Computed values

FePdZr2 in P4/mmm, no. 123 by HSE06 → calculated E_gap 0.00 eV